## amorphous Si₂N₂O (1.7 NH₂/nm², 3.4 OH/nm², 3.4 NH/nm²), reaction O-H* + Ge2H6 → O-GeH2(GeH3)* + H2, 1.18 nm² supercell, gas pressure 10 Pa
transition-state theory on ωB97M-V//r²SCAN+rVV10 results
remark: r2SCAN+rVV10 missed its lab check on sticking probabilities; its edge-sharing tetrahedra may be unusually reactive; one patch of a glass that a learned potential made; the slab has a lower form; with estimated vibrations
Arrhenius parameter E_a for the rate constant from the adsorbed state at 250 °C: 1.84 eV
log k (base 10, k in s⁻¹) for the surface reaction from the adsorbed state at 250 °C: -6.6
log10 of the reverse rate constant in s⁻¹ at 250 °C: -3.3
lg of the reactive collision probability at the surface at 250 °C: -18.2

## amorphous indium gallium zinc oxide with an atomic ratio of In:Ga:Zn = 1:4:1, Ga atom (bonded to 5 O; 3.72 Å from the defect) at an O vacancy (charge +2; the missing O was bonded to 1 In and 2 Ga; nearest metals In at 2.2 Å, Ga at 2.7 Å, Ga at 2.8 Å, In at 3.3 Å and Ga at 3.5 Å)
DFT (r2SCAN) results
remark: such values missed their lab check; a learned potential made the glass
⁷¹Ga NMR quadrupolar coupling parameter C_Q: -13.7 MHz
asymmetry parameter η of the electric field gradient tensor: 0.62

## monoclinic HfO2 (P21/c), W on Hf's site next to interstitial O, in its lowest form at each charge
DD-r²SCAN results
remark: not checked against measurements
Ω_rel at q = 0: -4.5 Å³
slope of the defect formation energy versus biaxial strain in the (001) plane (tensile positive) for charge state 0: 167 meV/%
dE_f/dε (uniaxial stress ∥ [100], tensile ε > 0, q = 0): 100 meV/%

## the gas-phase reaction SeHEt → SeH + Et
PBE0-D3(BJ) results
bond strength as the dissociation enthalpy at T = 298 K: 256.6 kJ/mol
ΔrS(298 K, 1 bar): 156 J/(mol K)

## low quartz (SiO₂), P(Si)–As(Si) center, charge -1, spin 1/2, about C1 symmetry, nucleus: O with 1 Si at 1.59 Å and 1 As at 1.82 Å, 1.82 Å from the atom with the most spin
hybrid DFT (HSE06) results
remark: this charge is never the stable one
p-orbital spin population in the atom's PAW sphere: 0.025 electrons

## B2 RuAl, Mo(Al) defect
DFT (r2SCAN) results
remark: not checked against measurements
Ω_rel: 3.2 Å³
slope of the defect formation energy versus biaxial strain in the (001) plane (tensile positive): -47 meV/%
dE_f/dε (uniaxial stress ∥ [100], tensile ε > 0): -16 meV/%

## polar orthorhombic (Pca21) HfO2 with Ba on 3.12% of the cation sites and compensating vacancies on 1.56% of the O sites, (111) film at -2% biaxial strain, one quasi-random Hf31BaO63 cell, uniform polarization reversal with oxygen crossing the cation planes, through Pbcm
DFT-PBEsol results
remark: not checked against measurements
ferroelectric switching energy barrier: 138.3 meV per formula unit
end-point energy difference of the switching path (final minus initial) at fixed dopant arrangement: -5.1 meV per formula unit
half of the polarisation reversal 2P_s along the c-axis: 62.8 μC cm⁻²

## elementary step Mo(CH₃C(O)CHC(CH₂)O)(ads) → Mo(ads) + CH₃C(O)CHC(CH₂)O(ads) on the Mo(321) surface
r²SCAN+rVV10//rev-vdW-DF2 results
remark: this method puts whole depositions too far uphill
ΔE_rxn (species adsorbed separately): 0.07 eV

## reaction Ti(CH3)2Cp2* + H* → Ti(CH3)Cp2* + CH4* on Si-terminated C54-TiSi2(111)
optB88-vdW//rev-vdW-DF2 results
remark: this method puts whole depositions too far uphill
ΔE_rxn (species adsorbed separately): -0.96 eV

## Si-I, Zn(Si)–Sn(Si) center, defect charge -1, electron spin 1/2, point symmetry close to C_3v
hybrid DFT (HSE06) results
total silicon spin population: 0.54 electrons
total tin spin population: 0.31 electrons
total zinc spin population: 0.15 electrons

## 4H-SiC (P63mc), Al on C's site, on the 2b site with 4 Si neighbours at a mean 1.88 Å
DD-RSH-CAM results
remark: a charge may not be stable; an unsure finite-size correction; this method missed its lab check
transition level ε(+5/+4) measured from the VBM: 0.22 eV
transition level ε(+5/+4) measured down from the CBM: 3.11 eV

## underdense amorphous InGaZnO₄ of density 5.53 g/cm³, Zn atom (with a share of the trapped electrons; neighbours O at 2.01, 2.05 and 2.14 Å; nearest metal Ga at 2.42 Å; 3.24 Å from the defect) at interstitial H (charge -1; as a hydroxyl; nearest metals Zn at 2.4 Å, Zn at 2.6 Å, In at 2.8 Å, Zn at 3.2 Å and In at 3.3 Å)
HSE06 on r²SCAN geometries results
remark: such values missed their lab check; a learned potential made the glass; metals trap two of the electrons, and in HSE06 such forms are almost never as stable as charge +1; the sign means little, as η is near 1
⁶⁷Zn NQCC (C_Q): -28.8 MHz
asymmetry parameter η of the electric field gradient tensor: 0.85